Computed values

r2SCAN+rVV10 run on BiInTe2 in R-3m, rhombohedral finished: mass density = 7.33 g/cc, cohesive energy per atom = 2.84 eV per atom, DOS at EF = 0.03 per eV per atom
PBE run on Fe2O3·2H2O in C2, monoclinic finished: magnetic moment = 0.00 Bohr magnetons per atom
r2SCAN+D4 run on La2Te3 in R-3c finished: enthalpy of formation = -1.82 eV per atom; vs expt.: La2Te3 (I-43d): formation enthalpy -187.5 kcal/mol (298 K)
HSE06 run on wurtzite CoO in P63mc finished: magnetic moment = 0.00 Bohr magnetons per atom